Within PBEsol on r2SCAN geometries, an extra Cu atom in amorphous GeSe2 (charge -1, Fermi level at mid-gap, mean over cells' lowest sites) (remark: not checked against measurements; a learned potential made the glass; the guest binds to a flaw of the glass in some cells) is found to have an E_sol vs. bulk Cu of -0.05 eV and an incorporation energy relative to an isolated Cu atom of -4.12 eV.
Within r2SCAN+rVV10, one Xe atom in SiO₂ (amorphous, low density) (most stable site in a single supercell, center 3.59 Å from the nearest unperturbed host atom, shortest guest–host distance d(Xe–O) = 3.61 Å) (remark: not checked against measurements; the glass is a bond-switching model) is found to have an incorporation energy E_inc (free-gas reference, negative means bound) of -0.40 eV and a zero-point vibrational energy (ZPVE) correction to the solution energy of 0.01 eV.
an extra Li atom in borosilicate glass with four B to 15 Si (charge 0, mean over cells' lowest sites) was studied in DD-PBE0 on r2SCAN geometries (remark: not checked against measurements; the glass is a bond-switching model; charge or spin leaves the guest in some cells), where its incorporation energy relative to an isolated Li atom equals -0.72 eV.
One CH4 molecule in SiOCN (amorphous, 11 at% H, model formula Si₄₀O₄₀N₁₈C₁₀H₁₄) (most favorable site in one cell, center to nearest glass atom 2.94 Å before insertion, shortest contact after insertion 2.45 Å for H–H) was studied in r2SCAN on r2SCAN+rVV10 geometries (remark: not checked against measurements; the glass is a bond-switching model), where its incorporation energy E_inc (free-gas reference, negative means bound) equals -0.13 eV.
One NH3 molecule in OSG network (SiCOH) of composition Si₃₂C₁₆O₄₈H₃₂ whose bridging units are 25% CH₂ (most stable site in a single supercell, center 2.43 Å from the nearest unperturbed host atom, shortest guest–host distance d(H–O) = 2.31 Å) was studied in r2SCAN+rVV10 (remark: not checked against measurements; the glass is a bond-switching model), where its incorporation energy E_inc (free-gas reference, negative means bound) equals -0.48 eV and its zero-point vibrational energy (ZPVE) correction to the solution energy equals 0.05 eV.
Within DFT-r2SCAN, niobium-site cobalt in cubic niobium carbide (Fm3̄m) (remark: not checked against measurements) is found to have a solution energy of Co relative to bulk Co and bulk Nb of 3.55 eV.
Within RPBE on r2SCAN geometries, zirconium-site aluminum in hexagonal zirconium diboride (P6/mmm) (remark: not checked against measurements; may not be converged with the cell's size) is found to have a solution energy of Al relative to bulk Al and bulk Zr of 3.42 eV.
Within r2SCAN+rVV10 on rescaled r2SCAN geometries, interstitial O in Ni3Al (Pm-3m) (most stable site, O next to 4 Ni and 2 Al, O taken from O2 gas) (remark: not checked against measurements; run without spin, though r2SCAN would give the crystal moments) is found to have a solution energy E_sol excluding zero-point energy of -0.50 eV and a zero-point-corrected dissolution energy (zero-point term from r²SCAN) of -0.47 eV.
Within PBEsol on r2SCAN geometries, amorphous W₂C with one added W atom (starting positions at the largest voids, after relaxation, mean over sites) (remark: not checked against measurements; a learned potential made the glass; the glass settled further at some sites) is found to have an E_sol vs. bulk W of 0.95 eV.
amorphous Ta₃₆Si₁₄N₅₀ with one added Mg atom (starting positions at the largest voids, after relaxation, mean over sites) was studied in RPBE on r2SCAN geometries (remark: not checked against measurements; a learned potential made the glass; the glass settled further at some sites), where its E_sol vs. bulk Mg equals -0.54 eV.
Si on Al's site in Ti2AlN (P63/mmc) was studied in optB86b-vdW on r2SCAN geometries (remark: not checked against measurements), where its solution energy of Si relative to bulk Si and bulk Al equals -0.20 eV.
Within PBEsol on r2SCAN geometries, one extra Co atom in 7% F fluorosilicate glass (SiOF) (defect charge -1, EF at mid-gap, mean over cells (lowest-energy site in each)) (remark: not checked against measurements; the glass is a bond-switching model) is found to have an E_sol vs. bulk Co of 5.86 eV and an incorporation energy relative to an isolated Co atom of 0.04 eV.
Within r2SCAN+rVV10, one CO2 molecule in hydrogenated amorphous carbon (a-C:H) with 36% H (modelled as C96H54) (at one cell's lowest site, centred 2.05 Å from the nearest atom of the undisturbed glass, closest contact O to H 2.27 Å) (remark: not checked against measurements; the glass is a bond-switching model; for the intact gas, which may also react with the glass) is found to have an incorporation energy E_inc (free-gas reference, negative means bound) of 0.08 eV and a zero-point vibrational energy (ZPVE) correction to the solution energy of 0.04 eV.
Ag on Ru's site in RuAl (Pm-3m) was studied in DFT-r2SCAN (remark: not checked against measurements), where its solution energy of Ag relative to bulk Ag and bulk Ru equals 0.58 eV.
The bound vacancy–hydrogen pair in cubic gold (Fm3̄m) (H adjacent to 3 Au, relative to the vacancy-free host and H₂ gas) was studied in RPBE on rescaled r2SCAN geometries (remark: not checked against measurements), where its solution energy E_sol excluding zero-point energy equals 0.99 eV and its zero-point-corrected dissolution energy (zero-point term from r²SCAN) equals 1.01 eV.
Ruthenium in an interstitial position in hexagonal niobium nitride (P6̄m2) was studied in RPBE on r2SCAN geometries (remark: not checked against measurements), where its impurity formation energy of Ru with μ_Ru = E_bulk(Ru) equals 9.92 eV.
Interstitial B in RhSi (Pnma) (most stable site, B taken from B2H6 with release of H2) was studied in r2SCAN+rVV10 on rescaled r2SCAN geometries (remark: not checked against measurements), where its solution energy E_sol excluding zero-point energy equals 1.44 eV and its zero-point-corrected dissolution energy (zero-point term from r²SCAN) equals 1.08 eV.
Ni on Ti's site in TiN (Fm-3m) was studied in optB86b-vdW on r2SCAN geometries (remark: not checked against measurements; may not be converged with the cell's size), where its solution energy of Ni relative to bulk Ni and bulk Ti equals 4.78 eV.
Within r2SCAN+rVV10, one NH3 molecule in a-SiCN:H with 39 at.% H (modeled as Si₃₆N₂₂C₂₈H₅₄) (most stable site in a single supercell, center 0.33 Å from the nearest unperturbed host atom, shortest guest–host distance d(N–Si) = 1.80 Å) (remark: not checked against measurements; the glass is a bond-switching model; bonds of the glass change) is found to have an incorporation energy E_inc (free-gas reference, negative means bound) of -1.29 eV and a zero-point vibrational energy (ZPVE) correction to the solution energy of 0.13 eV.
an extra Sb atom in porous organosilicate glass (SiCOH) with two methyl groups to three Si (charge -1, Fermi level at mid-gap, mean over cells' lowest sites) was studied in DD-PBE0 on r2SCAN geometries (remark: not checked against measurements; the glass is a bond-switching model), where its incorporation energy relative to an isolated Sb atom equals 2.39 eV.
amorphous SiO₂ with one added Mo atom (defect charge +1, EF at mid-gap, mean over cells (lowest-energy site in each)) was studied in HSE06 on r2SCAN geometries (remark: not checked against measurements; a learned potential made the glass), where its incorporation energy relative to an isolated Mo atom equals -1.45 eV.
Within DFT-r2SCAN, fluorine trapped by the titanium vacancy in tetragonal titanium trialuminide (I4/mmm) (F coordination: 3 Al, incl. E_f(V_Ti) vs. elemental Ti, F source: HF, H₂ released) (remark: not checked against measurements) is found to have a solution energy E_sol excluding zero-point energy of 2.51 eV and a solution energy E_sol including zero-point energy of 2.44 eV.
amorphous BN (sp²-bonded) containing one interstitial Na atom (defect charge +1, EF at mid-gap, mean over cells (lowest-energy site in each)) was studied in DFT-r2SCAN (remark: not checked against measurements; the glass is a bond-switching model; the glass settled further in some cells), where its E_sol vs. bulk Na equals -1.43 eV and its incorporation energy relative to an isolated Na atom equals -2.50 eV.
Within DFT-r2SCAN, substitutional nickel in cubic copper (Fm3̄m) (remark: not checked against measurements) is found to have an impurity formation energy of Ni with μ_Ni = E_bulk(Ni) of 0.06 eV.
Oxygen in an interstitial position in cubic niobium (Im3̄m) (most favorable site, O 6-fold coordinated to Nb, μ_O referenced to H₂O consumed and H₂ formed) was studied in r2SCAN+rVV10 on rescaled r2SCAN geometries (remark: the same calculation in r2SCAN missed its lab check on heats of solution), where its solution energy E_sol excluding zero-point energy equals -1.96 eV and its zero-point-corrected dissolution energy (zero-point term from r²SCAN) equals -2.18 eV.
Within r2SCAN+rVV10 on r2SCAN geometries, interstitial Ru in amorphous SiBCN containing 8% H (defect charge +4, EF at mid-gap, mean over cells (lowest-energy site in each)) (remark: not checked against measurements; the glass is a bond-switching model; the guest binds to a flaw of the glass in some cells; the glass settled further in some cells; charge or spin leaves the guest in some cells) is found to have an E_sol vs. bulk Ru of 6.19 eV and an incorporation energy relative to an isolated Ru atom of -0.48 eV.
amorphous Ti₃₇Al₂₇C₃₆ with one added Ge atom (starting positions at the largest voids, after relaxation, mean over sites) was studied in DFT-r2SCAN (remark: not checked against measurements; a learned potential made the glass), where its E_sol vs. bulk Ge equals 0.50 eV.
Fluorine trapped by the aluminum vacancy in tetragonal TiAlN₂ (I4₁/amd) (F next to 1 Al and 2 Ti and 4 N, one Ti atom moved from its own site to a site of Al, including the vacancy's formation, F taken from HF with release of H2, removed Al referred to the pure element) was studied in RPBE on rescaled r2SCAN geometries (remark: not checked against measurements), where its solution energy E_sol excluding zero-point energy equals 4.44 eV and its zero-point-corrected dissolution energy (zero-point term from r²SCAN) equals 4.41 eV.
an extra Cu atom in borosilicate glass with four B to 15 Si (defect charge +1, EF at mid-gap, mean over cells (lowest-energy site in each)) was studied in PBEsol on r2SCAN geometries (remark: not checked against measurements; the glass is a bond-switching model), where its E_sol vs. bulk Cu equals 2.27 eV and its incorporation energy relative to an isolated Cu atom equals -1.81 eV.
Cl trapped at a vacancy of Al in CuAl2 (I4/mcm) (Cl next to 4 Al and 2 Cu, including the vacancy's formation, Cl taken from Cl2 gas, removed Al referred to the pure element) was studied in DFT-r2SCAN (remark: not checked against measurements), where its solution energy E_sol excluding zero-point energy equals 1.01 eV and its solution energy E_sol including zero-point energy equals 1.03 eV.
Within PBE0-D3(BJ) on r2SCAN+rVV10 geometries, one N2 molecule in Ta₂O₅ in non-crystalline form (most stable site in a single supercell, center 2.61 Å from the nearest unperturbed host atom, shortest guest–host distance d(N–O) = 2.59 Å) (remark: not checked against measurements; a learned potential made the glass) is found to have an incorporation energy E_inc (free-gas reference, negative means bound) of 0.01 eV.
One HF molecule in SiBCN (amorphous, 8 at% H, model formula Si₂₈B₂₄N₅₄C₈H₁₀) (most stable site in a single supercell, center 2.08 Å from the nearest unperturbed host atom, shortest guest–host distance d(H–N) = 1.63 Å) was studied in r2SCAN+rVV10 (remark: not checked against measurements; the glass is a bond-switching model; for the intact gas, which may also react with the glass), where its incorporation energy E_inc (free-gas reference, negative means bound) equals -0.71 eV and its zero-point vibrational energy (ZPVE) correction to the solution energy equals 0.07 eV.